DFT results

We ran r2SCAN+rVV10 on Fm-3m Pt(111) on C2/m Sc2Si2O7(110) (remark: this method failed a lab check: work of separation) and found that its ideal work of separation (W_sep) is 0.921 J/m^2.
We ran r2SCAN+rVV10 on Pm-3m TmTl(111) on Fm-3m Ag(111) and found that its ideal work of separation (W_sep) is 1.79 J/m^2, its shortest nearest-neighbor distance across the interface is 2.75 Å and its contact potential difference Φ(film) − Φ(substrate) is -0.229 eV.
We ran r2SCAN+rVV10 on Fm-3m Al(110) on I4/mmm Gd2BiO2(101) and found that its ideal work of separation (W_sep) is 1.16 J/m^2, its shortest nearest-neighbor distance across the interface is 1.79 Å and its contact potential difference Φ(film) − Φ(substrate) is 2.11 eV.
When the ZrB2 (0001)/ZnSe (111)A interface, coincidence cell 3 is calculated with r2SCAN+rVV10 (remark: this method failed a lab check: work of separation), the ideal work of separation (W_sep) is 2.23 J/m^2.